DFT-PBE gives TmVO4 in I41/amd a lattice parameter along the a axis of 7.156 Å, a length of lattice vector c of 6.288 Å, a ρ of 5.856 g cm⁻³, an average nearest-neighbor distance ⟨d_NN⟩ of 1.819 Å, a smallest first-neighbour distance of oxygen of 1.723 Å and a d_max from O to its first coordination shell of 1.723 Å. Experiment gives TmVO4 (I41/amd) a = 7.014, c = 6.223 Å (tetragonal).
DFT-r2SCAN gives O6TiY3 in P-62m, hexagonal (-1% biaxial strain parallel to (0001)) a lattice parameter along the a axis of 6.761 Å, a length of lattice vector c of 4.268 Å, a ρ of 4.036 g cm⁻³, an average nearest-neighbor distance ⟨d_NN⟩ of 2.056 Å, a smallest first-neighbour distance of titanium of 1.890 Å and a d_max from Ti to its first coordination shell of 2.134 Å.